{"formula": "BSe", "sg": "R-3m", "case": "on the lattice of BS", "xc": "LDA", "remark": "doubtful: a control may not isolate what it is meant to, or may not be quite as described", "computed E_g^dir [eV]": 3.295}
{"formula": "bismuth sulfobromide", "sg": "P2₁/m, #11", "case": "(100)-plane biaxial strain: +0.8%", "xc": "evGW@r²SCAN", "computed VBM–CBM gap [eV]": 2.64, "measured": "unstrained BiSBr (SbSI type, Pnma): band gap 1.88 eV"}
{"formula": "La₂ZrN₃", "sg": "P3̄m1, #164", "xc": "HSE06", "lowest zone-center optical phonon frequency (negative if imaginary) [cm⁻¹]": 91.03}
{"formula": "InGeCrF₆", "sg": "P3, #143", "case": "+1.5% [112̄0] uniaxial strain", "xc": "r²SCAN+rVV10", "remark": "doubtful", "volume per atom [Å^3/atom]": 15.8}
{"formula": "In4AlSb3P2", "sg": "Cm", "case": "+1% biaxial strain in the (001) plane", "xc": "GGA-PBEsol", "remark": "without LO-TO splitting", "highest optical phonon frequency at Γ [cm⁻¹]": 397}
{"formula": "YAg2In", "sg": "Fm-3m", "xc": "OFR2", "heat of formation [eV atom⁻¹]": -0.40}
{"formula": "TiMo₅Pt₂", "sg": "P4̄m2, #115", "xc": "PET-OMat-S (machine-learned potential)", "bulk modulus B [GPa]": 233}
{"formula": "Mo2SSe3", "sg": "P-3m1", "xc": "HISS+SOC", "computed VBM–CBM gap [eV]": 0.00}